Calculated properties

With CCSD(T)//ωB97X-D3(BJ), we obtain for the gas-phase dissociative electron attachment e⁻ + V(iPr)Cl3 → VCl3 + iPr⁻ (remark: not checked against measurements; some of this molecule's thresholds have a large triples correction) a thermodynamic energy threshold E_thr at 0 K of 2.14 eV.
Calculations on the removal of one surface atom as SiCl4(g) on rearranged form of amorphous SiO2 with free OH, after adsorbing 4.1 HCl per nm² (1.45 nm² cell) with HSE06//r2SCAN+rVV10 (remark: not checked against measurements; a rebuilt layer, which a real surface needn't reach; an upper bound; one patch of a glass that a learned potential made) yield a lowest removal energy found among the sites, with any ligands supplied by the surface of 0.70 eV.
Calculations on a Ga atom (with a share of the trapped electrons; neighbours O at 1.86, 1.91 and 2.05 Å; nearest metal Zn at 2.39 Å; 3.89 Å from the defect) at an O vacancy holding one H (charge -1; as H on metal; the missing O was bonded to 1 In, 1 Ga and 2 Zn; nearest metals Zn at 1.9 Å, Zn at 2.0 Å, Ga at 2.2 Å, In at 2.2 Å and Ga at 3.4 Å) in a-InGaZnO (In:Ga:Zn = 1:4:1) with r2SCAN ΔSCF (remark: not checked against measurements; a learned potential made the glass; metals trap two of the electrons, and in HSE06 such forms are almost never as stable as charge +1; includes a lasting rearrangement of the glass; without the cell's charged background, about 0.2 eV higher per unit of positive charge) yield a Ga 2p core-level binding energy shift relative to the Ga average in the defect-free film of -0.50 eV.
With r2SCAN molecular dynamics, we obtain for the recoil ejection of HfBr3 from the surface of a-HfO2 carrying 6.7 OH nm⁻², 6.7 nm⁻² of which were then replaced by Br (10.58 eV recoil along the outward surface normal applied to HfBr3 as a unit, bridging ligands included, 2 Hf-O and 1 Br-Hf surface bonds, Hf 2.07 Å beneath the topmost atom, 1.19 nm² supercell, T = 0 K, single MD trajectory, fragment taken as the kicked atoms with any ligands carried along, less any that detached) (remark: a learned potential made the glass) a restoring (binding) force on the ejecting fragment at 26.04 fs of 4.44 eV/Å, a restoring (binding) force on the ejecting fragment at 50.04 fs of 2.50 eV/Å, a restoring (binding) force on the ejecting fragment at 80.04 fs of 3.62 eV/Å, a restoring (binding) force on the ejecting fragment at 113.04 fs of 0.25 eV/Å, a restoring (binding) force on the ejecting fragment at 149.04 fs of 3.29 eV/Å and a restoring (binding) force on the ejecting fragment at 191.04 fs of 2.59 eV/Å.